ScCuSrS₃ (Cmcm), point defect Zr(Sc) / r2SCAN with HSE06 band edges (remark: further charges may be stable) / charge-state transition level (+1/0) referenced to the VBM 1.56 eV / charge-state transition level (+1/0) under the CBM 0.33 eV
PbUO₈Se₂ (Pmc2₁), point defect V(O), 4c site (0.35, 0.35, 0.61) / HSE06 (remark: further charges may be stable) / charge-state transition level (+2/0) referenced to the VBM 2.01 eV / charge-state transition level (+2/0) under the CBM 1.54 eV
chalcopyrite AlCuTe₂, point defect V(Te) / r2SCAN+rVV10 with HSE06 band edges (remark: further charges may be stable) / charge-state transition level (+2/0) referenced to the VBM 0.08 eV / charge-state transition level (+2/0) under the CBM 2.18 eV / charge-state transition level (0/-1) referenced to the VBM 1.06 eV / charge-state transition level (0/-1) under the CBM 1.20 eV / charge-state transition level (-1/-2) referenced to the VBM 1.30 eV / charge-state transition level (-1/-2) under the CBM 0.97 eV
Ga₄CdP₄S (R3m), point defect F(S) / r2SCAN with HSE06 band edges (remark: further charges may be stable) / charge-state transition level (+1/-1) referenced to the VBM 1.20 eV / charge-state transition level (+1/-1) under the CBM 1.16 eV
sinoite (Si₂N₂O), V(O)-V(Si) associate / r²SCAN (remark: v_O–v_Si(-3) may not be converged; v_O–v_Si(-4) may not be converged) / charge-state transition level (-3/-4) referenced to the VBM 4.99 eV
α-W₂ZrO₈, point defect Er(Zr) / r2SCAN with HSE06 band edges (remark: 4f levels left out) / charge-state transition level (0/-1) referenced to the VBM 1.49 eV / charge-state transition level (0/-1) under the CBM 3.70 eV
SrAgP (P63/mmc), Ag vacancy / r2SCAN with HSE06 band edges / charge-state transition level (0/-1) referenced to the VBM 0.01 eV / charge-state transition level (0/-1) under the CBM 0.88 eV
C₁₁H₁₆Cl₃N₅Pd (P1̄), point defect O(Cl), 2i site at (0.05, 0.89, 0.79) / r2SCAN+rVV10 with HSE06 band edges / charge-state transition level (0/-1) referenced to the VBM 2.26 eV / charge-state transition level (0/-1) under the CBM 1.61 eV
In2AsP (P-4m2), O on P's site / DD-RSH-CAM / charge-state transition level (+1/0) referenced to the VBM 0.90 eV / charge-state transition level (+1/0) under the CBM 0.03 eV
BiO₄I (Pca2₁), point defect Pb(Bi) / DD-RSH-CAM / charge-state transition level (+1/-1) referenced to the VBM 1.43 eV / charge-state transition level (+1/-1) under the CBM 2.79 eV
TiZr₃O₈ (I4̄2m), point defect Tiᵢ / HSE06 (remark: further charges may be stable) / charge-state transition level (+2/+1) referenced to the VBM 3.93 eV / charge-state transition level (+2/+1) under the CBM 1.20 eV / charge-state transition level (+1/0) referenced to the VBM 4.18 eV / charge-state transition level (+1/0) under the CBM 0.95 eV
Sn₂TiO₄ (P4₂/mbc), vanadium at the Ti position / HSE06 / charge-state transition level (0/-1) referenced to the VBM 0.57 eV / charge-state transition level (0/-1) under the CBM 1.38 eV
inverse spinel Ga₂MgO₄ (Imma), point defect Zn(Ga), 4e site (0, 0.25, 0.63) / r2SCAN with HSE06 band edges (remark: further charges may be stable) / charge-state transition level (0/-1) referenced to the VBM 1.53 eV / charge-state transition level (0/-1) under the CBM 3.02 eV
CdSO₄·H₂O (P2₁/c), point defect Cdᵢ / HSE06 / charge-state transition level (+2/0) referenced to the VBM 4.14 eV / charge-state transition level (+2/0) under the CBM 1.48 eV / charge-state transition level (0/-1) referenced to the VBM 4.72 eV / charge-state transition level (0/-1) under the CBM 0.91 eV / charge-state transition level (-1/-2) referenced to the VBM 4.93 eV / charge-state transition level (-1/-2) under the CBM 0.69 eV
Sr2NF (Fd-3m), N vacancy / r2SCAN with HSE06 band edges / charge-state transition level (+3/+2) referenced to the VBM 0.10 eV / charge-state transition level (+3/+2) under the CBM 2.34 eV / charge-state transition level (+2/+1) referenced to the VBM 1.31 eV / charge-state transition level (+2/+1) under the CBM 1.14 eV
LaAs₂ (P2₁/c), point defect O(As), 4e site (0.46, 0.15, 0.67) / r2SCAN+rVV10 with HSE06 band edges / charge-state transition level (0/-1) referenced to the VBM 0.01 eV / charge-state transition level (0/-1) under the CBM 0.39 eV
SrCuSbOSe2 (P21/m), Sn on Sb's site / r2SCAN with HSE06 band edges / charge-state transition level (0/-1) referenced to the VBM 0.06 eV / charge-state transition level (0/-1) under the CBM 1.81 eV
4H-SiC (P6₃mc), vanadium at the Si position paired with a Si vacancy / r²SCAN (remark: V_Si–v_Si(+1) can rearrange into a lower defect; V_Si–v_Si(0) can rearrange into a lower defect; V_Si–v_Si can rearrange into a lower defect) / charge-state transition level (+1/0) referenced to the VBM -0.17 eV
W₂Zn₂SrBa₃O₁₂ (R3m), vanadium at the Zn position, position 3a, x/a = 0, y/b = 0, z/c = 0.12 / HSE06 (remark: further charges may be stable) / charge-state transition level (+3/+2) referenced to the VBM 2.12 eV / charge-state transition level (+3/+2) under the CBM 2.36 eV / charge-state transition level (+2/+1) referenced to the VBM 2.62 eV / charge-state transition level (+2/+1) under the CBM 1.87 eV / charge-state transition level (+1/0) referenced to the VBM 3.44 eV / charge-state transition level (+1/0) under the CBM 1.04 eV
CaF₂ (Fm3̄m), Fᵢ-Fᵢ associate / PBE0 / charge-state transition level (+1/0) referenced to the VBM 1.41 eV / charge-state transition level (0/-1) referenced to the VBM 2.40 eV / charge-state transition level (-1/-2) referenced to the VBM 2.68 eV
Ga₅P₃Se₃ (Pmm2), point defect V(Ga), position 1a, x/a = 0, y/b = 0, z/c = 0 / r2SCAN with HSE06 band edges (remark: further charges may be stable) / charge-state transition level (+1/-3) referenced to the VBM 0.36 eV / charge-state transition level (+1/-3) under the CBM 1.23 eV
TiHfO₄ (P2/c), point defect F(O), 4g site at (0.24, 0.08, 0.59) / r2SCAN with HSE06 band edges (remark: further charges may be stable) / charge-state transition level (+1/0) referenced to the VBM 3.86 eV / charge-state transition level (+1/0) under the CBM 0.97 eV
zircon-type ScAsO₄ (I4₁/amd), point defect V(O) / r2SCAN with HSE06 band edges (remark: further charges may be stable) / charge-state transition level (+2/0) referenced to the VBM 2.16 eV / charge-state transition level (+2/0) under the CBM 3.84 eV
Al₄InSb₅ (Imm2), point defect O(Sb), crystallographic site 2b, atomic coordinates (0, 0.5, 0.22) / r2SCAN+rVV10 with HSE06 band edges / charge-state transition level (+1/-1) referenced to the VBM 0.22 eV / charge-state transition level (+1/-1) under the CBM 1.38 eV